Computed values

Q: What does r2SCAN+rVV10 give for a loss peak (mostly the Si-O stretch of O bonded to Hf and Si; the higher in wavenumber of 2 such) in the infrared difference spectrum (after less before, reacting groups only, field normal to the surface, 20 cm-1 line width) of the step (O)2HfCl2* + H2O → (O)2HfCl(OH)* + HCl (earlier: HfCl4 binds at O-H and loses Cl as HCl, then the grafted group loses Cl as HCl to another O-H) on a-SiO<sub>2</sub> terminated by OH at an areal density of 4.1 nm⁻² (1.5 nm² per periodic cell) (remark: such values missed their lab check in r2SCAN+rVV10; one small patch, and a learned potential made the glass; the product may have lower forms)?
A: The harm. freq. is 1116 1/cm.

Task: estimate the DFT-PBEsol result for the band of the C-C stretch of CH2 bonded to C and Si (mixed with the rock of CH3 bonded to C; wag of CH2 bonded to C and Si; the higher in wavenumber of 2 such; one mode per cell) at the reacting site after the step Si-H* + Si(nPr)Cl3 → Si-Si(nPr)Cl2* + HCl on H-terminated Si(100)-(2×1) (one H per dimer atom) (1.2 nm² per periodic cell) (remark: the product may have lower forms).
Answer: harm. freq. 1059 1/cm